First-principles data

Within LAK on r2SCAN geometries, an In atom (bonded to 4 O; 3.87 Å from the defect) at an O vacancy holding one H (charge -1; as H on metal; the missing O was bonded to 2 In and 1 Ga; nearest metals Zn at 1.7 Å, In at 2.0 Å, In at 2.5 Å, Zn at 3.0 Å and Ga at 3.5 Å) in amorphous InGaZnO4 (cooled at 270 K/ps) (remark: such values missed their lab check, which had only other elements; a learned potential made the glass; it may ionize in a larger cell; metals trap two of the electrons, and in HSE06 such forms are almost never as stable as charge +1) is found to have a ¹¹⁵In quadrupolar coupling constant C_Q of 191 MHz.